DFT results

Formula; Symmetry; Functional; Result
RhAgSe2; R-3m; r2SCAN meta-GGA; computed lowest direct bandgap 0.97 eV
BaMgBiSb; I4/mmm; r2SCAN+rVV10; "unscreened free-carrier plasma energy ħω_p 3.50 eV; minimum unscreened ħω_p over polarizations 0.21 eV; energy of the lowest plasmon mode 1.76 eV; width of the transparency window above the plasmon 0.00 eV; solar energy absorption of an opaque layer 54 %; daylight transmission at 10 nm thickness 62 %"
RuLaGeO; P4/nmm; r2SCAN+rVV10; "Vzz at the O nucleus 0.10 ×10²¹ V/m²; electric field gradient asymmetry η at the oxygen nucleus 0.00; magnitude of CQ(O) 0.062 MHz; highest nuclear quadrupole resonance frequency of oxygen 0.019 MHz"
ZnK3F5; I4/mcm; r2SCAN meta-GGA; "shortest Zn–F distance 1.88 Å; shortest K–F distance 2.57 Å"
GaInZn3O6; Cm; r2SCAN meta-GGA; "Zn 3d orbital occupancy per atom 9.9; DOS-weighted average of E − E_VBM over occupied Zn 3d states -4.39 eV; In 5s orbital occupancy per atom 0.5; DOS-weighted average of E − E_VBM over occupied In 5s states -5.00 eV; In 5p orbital occupancy per atom 0.7; DOS-weighted average of E − E_VBM over occupied In 5p states -3.39 eV"
Sn4BiSbTe2; P2/m; r2SCAN+rVV10; computed band-gap energy 0.0 eV
Y2Rh3Ir; R-3m; r2SCAN meta-GGA; "density of states at the Fermi level with spin-orbit coupling 0.50 per eV per atom; cohesive energy with SOC 5.86 eV/atom"
W2CsO6; I41/amd; r2SCAN+U; E_form -2.3 eV/atom